{"formula": "Al9Co3Y2", "sg": "No. 63", "xc": "isotropic Eliashberg theory in PBEsol", "superconducting transition temperature from isotropic Eliashberg theory [K]": 0.0}
{"formula": "Hf5N5Ti", "sg": "No. 12", "xc": "isotropic Eliashberg theory in r2SCAN", "superconducting transition temperature from isotropic Eliashberg theory [K]": 4.9}
{"formula": "B4MoTi", "sg": "No. 191", "case": "spin-orbit: if heavy", "xc": "isotropic Eliashberg theory in r2SCAN", "superconducting transition temperature from isotropic Eliashberg theory [K]": 9.2}
{"formula": "NbWZr7", "sg": "No. 146", "case": "spin-orbit: if heavy", "xc": "Eliashberg theory (on r2SCAN's linear response, with PBEsol's spin-orbit correction)", "superconducting transition temperature from isotropic Eliashberg theory [K]": 4.8, "superconducting transition temperature from anisotropic Eliashberg theory in r2SCAN, including any correction for spin-orbit coupling [K]": 4.7, "λ": 0.81, "r2SCAN logarithmically averaged phonon energy ħω_log, with the spin-orbit coupling correction if any [meV]": 11.4, "r2SCAN electronic specific heat coefficient γ, including any spin-orbit correction [mJ/(mol K²)]": 34.46, "r2SCAN London penetration depth λL in the clean limit, including any SOC correction [nm]": 87}